DFT results

Formula & Symmetry & System & Method & m_Rh at the TS [μ_B] & Relaxation volume ΔV$_{rel}$ at the transition state [Å³] & Nearest rhodium-silicon distance at the transition state [Å] & Nearest rhodium-titanium distance at the transition state [Å] \\
\hline
titanium disilicide & Cmcm, No. 63 & Rh$_\text{i}$ diffusion, setting with a shortest and b longest & r2SCAN meta-GGA & 0 & 24.8 & 2.25 & 2.68 \\